compound; space group; method; ΔHf [eV per atom]; measured
Sb₂ZnZr₅; I4/mcm, #140; r2SCAN+rVV10; -0.69; -
AsPRhSi; P2₁, #4; DFT-r2SCAN; -0.52; -
manganese mononitride; P4, #75; DFT-r2SCAN; -0.57; -
B₂GaW₂; Pmmn, #59; DFT-r2SCAN; -0.23; -
CuKSe₃TeY₂; Cmcm, #63; r2SCAN+rVV10; -1.67; -
CrMg₃N₄; I-42m, #121; r2SCAN+rVV10; -0.88; -
AgBi₅La₆; C2/m, #12; DFT-r2SCAN; -1.07; -
pyrochlore In₂O₇Pt₂; -; r2SCAN+U; -1.39; -
Mo₂N₆Pd₂Ta₅; P3m1, #156; r2SCAN+rVV10; -1.01; -
Sr-åkermanite (distrontium magnesium disilicate); P-42₁m, #113; DFT-r2SCAN; -3.25; formation enthalpy = -921.74 kcal/mol (298 K)
Al₄Au₃Pd₃Zn₂; P-3m1, #164; DFT-r2SCAN; -0.55; -
LuBiO4; P2/c; DFT-r2SCAN; -2.18; -